Simulation summary

BaCa [P63/mmc], on the lattice of BaSr
functional: WC
density of states N(E) averaged over approximately E_F ± 0.2 eV: 1.394 states/eV per atom
average Fermi velocity: 2.303 10⁵ m/s